An O atom (in CHO2; bonded to C; accepting an H bond from O) of reacted HCOOH (split into CHO2 (on Si) and H (on O)) on dehydrated amorphous SiO2 with strained, exposed Si sites and 1.4 free OH/nm² (adsorbed at a surface density of 0.69 × 10¹⁴ per cm²) was studied in r2SCAN+rVV10 (remark: one small patch, and a learned potential made the glass; the surface is metastable, as it has a lower form; other products may be lower), where its bond length O-C equals 1.20 Å, its hydrogen-bond length from H to its acceptor (accepted from O) equals 2.03 Å and its height above the adsorbate-free surface's top heavy atom equals 0.9 Å.

Within a collision-limit estimate on CCSD(T)//PBE0-D3(BJ), the gas-phase reaction Fe(CO)4(py) → Fe(CO)3(py) + CO (py: pyridine) (remark: not checked against measurements; a ground state's spin is unsure; a large T1 diagnostic) is found to have a log10 of an upper bound on the high-pressure rate constant in s⁻¹ (200 °C) of 5.1, a log10 of an upper bound on the high-pressure rate constant in s⁻¹ (300 °C) of 7.6 and a log10 of an upper bound on the high-pressure rate constant in s⁻¹ (400 °C) of 9.4.

gaseous TaH2⁻ (triplet, anion of: tantalum dihydride) was studied in ωB97X-D3(BJ) (remark: a ground state's spin is unsure), where its Ta-H distance (center to ligand) equals 1.843 Å and its H-Ta-H angle equals 131 degrees.

Within B2GP-PLYP-D3(BJ)//ωB97X-D3(BJ), the gas-phase dissociative ionization e⁻ + TaCl3(OMe) → TaCl3⁺ + OCH3 + 2 e⁻ (remark: not checked against measurements) is found to have a thermochemical threshold energy at 0 K of 12.13 eV.

a free-standing (101) slab of tetragonal (P42/nmc) Hf0.5Zr0.5O2 with 5 cation layers (4 H2O adsorbed on each side of the slab per 45 Å² cell, Hf and Zr on alternating planes, indexed to a 3.6 × 3.6 × 5.2 Å bulk cell) was studied in r2SCAN on r2SCAN+rVV10 geometries (remark: the same calculation in r2SCAN+rVV10 missed its lab check; it may have no barrier to the lower form; only metastable), where its surface energy (mean of both faces, relative to the crystal and free H2O at 0 K) equals -0.32 J/m² and its energy change from the bare film (per H2O taken up, negative if favorable) equals -1.124 eV.

Within RPBE on rescaled rev-vdW-DF2 geometries, stepped Ru(10-15) with one Ru atom at a depth of 0.8 Å replaced by Ge (remark: the same calculation in rev-vdW-DF2 missed its lab check on pure metals) is found to have a substitution energy (Ge taken from solid Ge, Ru returned to solid Ru) of -1.20 eV and a segregation energy (from the like site 3.9 Å deep, negative if this site is favored) of -1.41 eV.

The open step along [11-2] on the (111) surface of CoSi2 (fluorite structure, unreconstructed, terrace ending in a whole Si-Co-Si layer, one layer high, from the vicinal (153) surface with terraces 5.6 Å wide, third lowest-energy edge termination in PBEsol at midway chemical potentials, whose least coordinated atom is Co with 4 neighbours, with 1 fewer Si atom per period than the crystal and its terraces would have) was studied in r2SCAN+rVV10 on rescaled PBEsol geometries (remark: such dipoles came out smaller than the few measured ones), where its step dipole moment per period (positive if it lowers the work function) equals 0.827 D.

the gas-phase reaction Sb(NMe2)3 + NH3 → Sb(NH2)(NMe2)2 + HNMe2 was studied in transition-state theory on ωB97M(2)//PBE0-D3(BJ) (remark: not checked against measurements; the barrier from the reactants' complex may be much higher), where its log10 of the rate per molecule in s⁻¹ under 100 Pa of the co-reactant (200 °C) equals -6.7, its log10 of the rate per molecule in s⁻¹ under 100 Pa of the co-reactant (300 °C) equals -5.1 and its log10 of the rate per molecule in s⁻¹ under 100 Pa of the co-reactant (400 °C) equals -4.0.

An O atom (bonded to 1 Ga and 2 Zn; 3.06 Å from the defect) at an O vacancy (charge 0; the missing O was bonded to 1 In, 1 Ga and 1 Zn; nearest metals Zn at 1.4 Å, Ga at 1.7 Å, In at 1.9 Å, Zn at 2.8 Å and Zn at 3.4 Å) in low-density amorphous structure of InGaZnO4 at 5.53 grams per cubic centimetre was studied in DFT-r2SCAN (remark: not checked against measurements; a learned potential made the glass; with the core hole its sign may differ), where its initial-state O 1s binding-energy shift (relative to its element's mean in the defect-free film) equals -0.15 eV and its initial-state O 1s binding-energy shift (relative to the same atom without the defect) equals 0.03 eV.

An O atom (bonded to C, and to W of the surface) of intact adsorbed tricarbonyl(2,3-dimethylbutadiene)ruthenium on W(110) (clean surface) (adsorbed at a surface density of 0.88 × 10¹⁴ per cm²) was studied in r2SCAN+rVV10 (remark: at best metastable, as a reacted form is lower), where its bond length O-C equals 1.28 Å, its bond length O-W (to the surface) equals 2.14 Å and its height above the adsorbate-free surface's top heavy atom equals 2.2 Å.

Within B2GP-PLYP-D3(BJ)//ωB97X-D3(BJ), the gas-phase dissociation SiMe(OEt)3 → SiMe(OEt)2 + OEt (remark: not checked against measurements; a structure keeps a stray imaginary mode) is found to have a bond dissociation energy at 0 K of 5.22 eV.

Within ωB97X-D3(BJ), an intermediate in the gas-phase ligand-exchange reaction ScBr3 + Al(CH3)2Cl → ScBr2Cl + Al(CH3)2Br (spin multiplicity 1, containing both the breaking and the forming bonds) is found to have a Al-Br distance (bond that the reaction forms) of 2.49 Å and a Al-Br Mayer bond order (bond that the reaction forms) of 0.53.

Within LAK on r2SCAN geometries, an In atom (bonded to 6 O at 2.09 to 2.33 Å) in amorphous In-Ga-Zn oxide (In:Ga:Zn = 2:1:1) (defect-free, quenched sample 5) (remark: such values missed their lab check, which had only other elements; a learned potential made the glass) is found to have a quadrupole coupling C_Q of ¹¹⁵In of -241 MHz.

polar orthorhombic (Pca21) ZrO2 with La on 6.25% of the cation sites and compensating vacancies on 1.56% of the O sites ((001) film at +2% biaxial strain, one quasi-random Zr30La2O63 cell, single domain, axis 1 the long one and 3 along the polarization as counted from fluorite) was studied in DFT-r2SCAN (remark: not checked against measurements), where its piezoelectric constant d33,f of a clamped film (along its normal) equals -6.83 pm/V.

Within harmonic transition-state theory on r2SCAN+rVV10//rev-vdW-DF2, SiBrCl_ads → SiCl_ads + Br_ads on silicon-terminated NbSi2(10-12) (remark: the same calculation in rev-vdW-DF2 missed its lab check on barriers; the saddle has no imaginary mode on a rigid slab; the surface itself rearranges) is found to have a log10 of the forward rate constant in s⁻¹ (200 °C) of 12.2, a log10 of the forward rate constant in s⁻¹ (300 °C) of 12.2, a log10 of the forward rate constant in s⁻¹ (400 °C) of 12.2 and a log10 of the backward rate constant in s⁻¹ (300 °C, per site at unit coverages) of 3.2.

C2H5SH adsorbed on bare Ni(111) (coverage 1.20 per nm², reacted: split into C2H5S (on Ni) and H (on Ni), 1 S-H bond opened) was studied in r2SCAN+rVV10 (remark: this method missed its lab check; other products may be lower), where its reactive adsorption energy from the gas (negative if exothermic) equals -2.55 eV.

the reaction SiH2F2* → SiH2F* + F* on Ni-terminated δ-Ni2Si(100) (axes b < a < c) was studied in optB88-vdW//rev-vdW-DF2 (remark: not checked against measurements), where its reaction energy (each species adsorbed separately) equals 0.48 eV.

Within rev-vdW-DF2, the surface reaction SiF4_ads → SiF3_ads + F_ads on Mo(110) with 14.3 × 10¹⁴ cm⁻² of preadsorbed Si (lateral cell area: 1.12 nm²) (remark: not checked against measurements) is found to have a reaction energy (each species adsorbed separately) of -0.18 eV.

Within DFT-r2SCAN, the recoil ejection of N from the surface of rearranged form of bare β-Si3N4(0001) (kick along the outward normal to the N atom, which has 3 N-Si bonds to the surface and lies 0.46 Å below the highest atom, 1.50 nm² cell at 0 K) (remark: not checked against measurements) is found to have a frozen-atom removal energy (to take neutral N far away with every atom frozen) of 9.33 eV.

Within RPBE//r2SCAN+rVV10, the reaction SiH4(g) → SiH3* + H* (dissociative adsorption; SiH3 goes to the As atom and H to the Ga atom) at the two atoms of one dimer (bare Ga and bare As) on bare GaAs(001)c(4×4)α slab (central dimer of the block, 1.28 nm² surface cell) (remark: r2SCAN+rVV10 missed its lab check on barriers) is found to have an activation barrier (from the adsorbed state) of 1.06 eV, a transition-state energy (relative to the separated reactants) of 1.19 eV, a reverse barrier of 1.10 eV and an overall barrier (largest rise from any state to a later one) of 1.19 eV.

An ordered monolayer of the carboxylic acid C9H18O2 (R-COOH → RCOO* + ½ H2, R = octyl) on unmodified copper (111) was studied in rev-vdW-DF2 (remark: not checked against measurements; a small difference, which magnifies errors), where its reaction energy per added molecule (on going from 3.64 to 4.55 per nm², negative if favourable) equals -1.3 eV and its reaction energy per added molecule (on going from 4.55 to 5.21 per nm², negative if favourable) equals -0.9 eV.

AlMe3 adsorbed on hydroxylated wurtzite ZnO(0001), with 5.6 bridging OH per nm² (molecularly adsorbed at 0.92 per nm²) was studied in r2SCAN+rVV10 (remark: partly dissociated, with a bond stretched by over 18%; the slab has an unscreened polarization field; at best metastable, as a reacted form is lower in r2SCAN+rVV10; a bond of the surface opens), where its deformation energy of the surface equals 2.12 eV, its deformation energy of the adsorbate equals 3.10 eV, its interaction energy of the deformed adsorbate and surface equals -7.53 eV and its nonlocal dispersion term of the adsorption energy equals -0.43 eV.

Within DFT-HSE06, boron-site titanium in cubic BP (defect charge +1, Ti relaxes away from the ideal site) (remark: from a small supercell, whose images affect the defect strongly) is found to have a distance from Ti to P (the 3 nearest P among the neighbors of Ti and of its starting site) of 2.22 Å, a stretching force constant between Ti and P (the 3 nearest P among the neighbors of Ti and of its starting site) of 16.8 eV/Å², a distance from Ti to B (the 3 nearest B among the neighbors of Ti and of its starting site) of 2.57 Å, a stretching force constant between Ti and B (the 3 nearest B among the neighbors of Ti and of its starting site) of 1.4 eV/Å², a distance from Ti to P (the 4th nearest P among the neighbors of Ti and of its starting site) of 2.65 Å and a stretching force constant between Ti and P (the 4th nearest P among the neighbors of Ti and of its starting site) of 3.3 eV/Å².

Within DFT-PBEsol, orthorhombic La2InSi2 (space group Pbam, no. 55) (r2SCAN-relaxed structure, c < a < b) is found to have a ballistic conductance per area (across the (001) plane) of 0.328 ×10¹⁵ S/m², a ballistic conductance per area (across the (100) plane) of 0.150 ×10¹⁵ S/m², a ballistic conductance per area (across the (010) plane) of 0.182 ×10¹⁵ S/m², a ballistic conductance per area (across the (110) plane) of 0.158 ×10¹⁵ S/m², a ballistic conductance per area (across the (101) plane) of 0.291 ×10¹⁵ S/m² and a ballistic conductance per area (across the (011) plane) of 0.318 ×10¹⁵ S/m².